Calculated properties

Calculations on orthorhombic PbCdCu2S2Se2 in No. 42 with r²SCAN yield a density of 5.861 g/cm³, a mean distance to the nearest neighbour of 2.403 Å, a lattice constant a of 8.129 Å, a lattice constant b of 8.174 Å, a lattice constant c of 11.41 Å and a mean distance from the Pb site to its 4 nearest neighbours of 2.659 Å.

With r²SCAN, we obtain for gallium antimonide a density of 5.518 g/cm³, a mean distance to the nearest neighbour of 2.655 Å, a lattice constant a of 6.131 Å and a mean distance from Ga to its 4 nearest neighbours of 2.655 Å. Experimentally, it has a density of 5.619 g/cm³ (single crystal, 293 K) and a = 6.096 Å (300 K).

Calculations on orthorhombic zinc metasilicate in No. 38 with HSE06 yield a density of 3.593 g/cm³, a mean distance to the nearest neighbour of 1.696 Å, a lattice constant a of 2.882 Å, a lattice constant b of 5.420 Å, a lattice constant c of 8.371 Å and a mean distance from the Si site to its 4 nearest neighbours of 1.648 Å. As measured, ZnSiO3 (amorphous) has a density of 3.86 g/cm³ (glass).

Calculations on tetragonal InZn3Ca in No. 107 with PBEsol yield a density of 5.805 g/cm³, a mean distance to the nearest neighbour of 2.668 Å, a lattice constant a of 4.185 Å, a lattice constant c of 11.47 Å and a mean distance from the Ca site to its 18 nearest neighbours of 3.485 Å.

Calculations on rhombohedral Zn3Pb2Se3Te2 in No. 160 with HSE06 yield a density of 5.864 g/cm³, a mean distance to the nearest neighbour of 2.644 Å, a lattice constant a of 4.217 Å, a lattice constant c of 60.83 Å and a mean distance from the Pb site to its 4 nearest neighbours of 3.062 Å.

With r²SCAN, we obtain for monoclinic Ge6S2Se3Te in No. 10 a density of 5.432 g/cm³, a mean distance to the nearest neighbour of 2.771 Å, a lattice constant a of 6.853 Å, a lattice constant b of 3.970 Å, a lattice constant c of 9.712 Å and a β of the conventional cell of 90.06 °.

With r²SCAN, we obtain for hexagonal CuLa in No. 194 a density of 6.653 g/cm³, a mean distance to the nearest neighbour of 2.728 Å, a lattice constant a of 4.986 Å, a lattice constant c of 4.694 Å and a mean distance from the Cu site to its 8 nearest neighbours of 2.918 Å.

Calculations on monoclinic ZrHfAl4N4 in No. 10 with r2SCAN+D3(BJ) yield a density of 6.337 g/cm³, a mean distance to the nearest neighbour of 2.028 Å, a lattice constant a of 5.140 Å, a lattice constant b of 2.969 Å, a lattice constant c of 7.641 Å and a β of the conventional cell of 103.0 °.

With r²SCAN, we obtain for hexagonal Ru3CaB2 in No. 191 a density of 7.713 g/cm³, a mean distance to the nearest neighbour of 2.302 Å, a lattice constant a of 5.558 Å, a lattice constant c of 2.937 Å and a mean distance from the Ru site to its 4 nearest neighbours of 2.175 Å.

With r²SCAN, we obtain for tetragonal ZnAu2GeS4 in No. 121 a density of 6.478 g/cm³, a mean distance to the nearest neighbour of 2.330 Å, a lattice constant a of 5.361 Å, a lattice constant c of 11.78 Å and a mean distance from the Au site to its 4 nearest neighbours of 2.498 Å.

With r2SCAN+D3(BJ), we obtain for trigonal PbInS3 in No. 162 a density of 5.009 g/cm³, a mean distance to the nearest neighbour of 2.551 Å, a lattice constant a of 6.625 Å, a lattice constant c of 7.295 Å and a mean distance from the Pb site to its 4 nearest neighbours of 2.647 Å.

Calculations on monoclinic PbSnHg2S2 in No. 6 with PBEsol yield a density of 8.481 g/cm³, a mean distance to the nearest neighbour of 2.767 Å, a mean distance from Sn to its 6 nearest neighbours of 2.884 Å and a mean distance from Pb to its 6 nearest neighbours of 3.007 Å.

With r²SCAN, we obtain for tetragonal AlCu4Mg3 in No. 123 a density of 5.056 g/cm³, a mean distance to the nearest neighbour of 2.634 Å, a lattice constant a of 3.030 Å, a lattice constant c of 12.66 Å and a mean distance from the Cu site to its first shell of neighbours of 2.767 Å.

With r²SCAN, we obtain for monoclinic Si6C4SnGe in No. 8 a density of 3.797 g/cm³, a mean distance to the nearest neighbour of 1.960 Å, a lattice constant a of 18.67 Å, a lattice constant b of 3.405 Å, a lattice constant c of 5.915 Å and a β of the conventional cell of 108.4 °.

With r²SCAN, we obtain for tetragonal MnAg2SbS4 in No. 121 a density of 4.503 g/cm³, a mean distance to the nearest neighbour of 2.442 Å, a lattice constant a of 5.697 Å, a lattice constant c of 11.83 Å and a mean distance from Ag to its 4 nearest neighbours of 2.542 Å.

With r²SCAN, we obtain for Si4Ge3C in Cm a density of 3.901 g/cm³, a mean distance to the nearest neighbour of 2.171 Å, a lattice constant a of 12.31 Å, a lattice constant b of 3.708 Å, a lattice constant c of 6.482 Å and a β of the conventional cell of 100.1 °.

Calculations on Ta2ZrN3 in P-62c with r²SCAN yield a density of 11.45 g/cm³, a mean distance to the nearest neighbour of 2.093 Å, a lattice constant a of 5.284 Å, a lattice constant c of 5.943 Å and a mean distance from the Zr site to its 6 nearest neighbours of 2.215 Å.

With r²SCAN, we obtain for hexagonal Ti2Se in No. 194 a density of 5.513 g/cm³, a mean distance to the nearest neighbour of 2.592 Å, a lattice constant a of 3.284 Å, a lattice constant c of 11.27 Å and a mean distance from the Ti site to its 6 nearest neighbours of 2.710 Å.

With r²SCAN, we obtain for half-Heusler BiFeNb a density of 10.75 g/cm³, a mean distance to the nearest neighbour of 2.618 Å, a lattice constant a of 6.046 Å and a mean distance from the Bi site to its 4 nearest neighbours of 2.618 Å.

With r²SCAN, we obtain for InFeNAs in R3m (remark: doubtful) a density of 6.397 g/cm³, a mean distance to the nearest neighbour of 2.113 Å, a lattice constant a of 3.199 Å and a mean distance from the Fe site to its first shell of neighbours of 1.952 Å.

Calculations on cubic SnHf3C in No. 221 with r²SCAN yield a density of 12.13 g/cm³, a mean distance to the nearest neighbour of 2.437 Å, a lattice constant a of 4.501 Å and a mean distance from the Hf site to its 2 nearest neighbours of 2.251 Å.

Calculations on cubic Cu4ZnZr in No. 216 with r²SCAN yield a density of 8.385 g/cm³, a mean distance to the nearest neighbour of 2.565 Å, a lattice constant a of 6.878 Å and a mean distance from the Zn site to its 16 nearest neighbours of 2.882 Å.

Calculations on tetragonal InRbTe2 in No. 140 with PBEsol yield a density of 5.360 g/cm³, a mean distance to the nearest neighbour of 3.037 Å, a lattice constant a of 8.764 Å, a lattice constant c of 7.349 Å and a mean distance from the Rb site to its 10 nearest neighbours of 3.716 Å.

With r²SCAN, we obtain for MgYPdCu in F-43m a density of 6.309 g/cm³, a mean distance to the nearest neighbour of 2.893 Å, a lattice constant a of 6.680 Å and a mean distance from the Cu site to its 8 nearest neighbours of 2.893 Å.